{"compound": "tetragonal Ag4AuGa4", "space_group": "I4/mmm", "method": "r²SCAN", "main component V_zz of the EFG tensor at Au [×10²¹ V/m²]": -6.07, "asymmetry parameter of the electric field gradient at Au": 0.00, "magnitude of C_Q(Au) [MHz]": 80.2, "highest Au NQR frequency [MHz]": 40.1}
{"compound": "AgAuTe4", "space_group": "P2/c", "system": "197Au Mössbauer spectrum", "method": "r2SCAN+rVV10", "quadrupolar splitting for Au [mm/s]": 2.50, "main component V_zz of the EFG tensor at Au [×10²¹ V/m²]": 23.5, "asymmetry parameter of the electric field gradient at Au": 0.14}
{"compound": "2H-MoS2", "space_group": "P63/mmc", "system": "Ge on Mo's site, in the growth that favours it most", "method": "r2SCAN+rVV10 with HSE06 band edges", "ΔE_f(q = -1) with the Fermi energy at the VBM [eV]": 3.98, "ΔE_f(q = -2) with the Fermi energy at the VBM [eV]": 4.83}
{"compound": "pyrite-type PtP2", "space_group": "Pa-3", "method": "GW (G0W0@r2SCAN)", "calculated E_g^SOC [eV]": 1.49}
{"compound": "Mg3RuIr2Sn3", "space_group": "P-62m", "system": "193Ir Mössbauer spectrum", "method": "r²SCAN", "quadrupolar splitting for Ir [mm/s]": 1.13, "main component V_zz of the EFG tensor at Ir [×10²¹ V/m²]": 7.33, "asymmetry parameter of the electric field gradient at Ir": 0.00}
{"compound": "orthorhombic Y2ScIrGa3Ge2", "space_group": "Amm2", "system": "193Ir Mössbauer effect", "method": "r²SCAN", "quadrupolar splitting for Ir [mm/s]": -0.87, "main component V_zz of the EFG tensor at Ir [×10²¹ V/m²]": -5.08, "asymmetry parameter of the electric field gradient at Ir": 0.84}
{"compound": "Au(001) bonded to α-cristobalite-type SiO2(111)", "method": "r2SCAN+rVV10", "interfacial separation [Å]": 2.81}
{"compound": "monoclinic NiPd6Pt2", "space_group": "C2/m", "method": "r²SCAN", "mean Bader charge on nickel atoms [e]": 0.44, "mean Bader charge on palladium atoms [e]": -0.02, "mean Bader charge on platinum atoms [e]": -0.15}